Computed values

With HSE06 hybrid DFT, we obtain for W_Al in wurtzite aluminium nitride (P63mc) (charge 0, spin 3/2, about Cs symmetry, nucleus: Al with 4 N at 1.88 to 1.89 Å, 3.23 Å from the atom with the most spin) (remark: the ground state is unsure) an e²qQ/h of ²⁷Al of 2.41 MHz, a quadrupole asymmetry parameter of 0.10, a spin-up minus spin-down electron count in the atom's Voronoi cell of 0.018 electrons, a PAW-sphere s spin population of the atom of 0.005 electrons, a spin-up minus spin-down p occupation in the atom's PAW sphere of 0.007 electrons and an integrated d spin density inside the atomic PAW sphere of 0.003 electrons.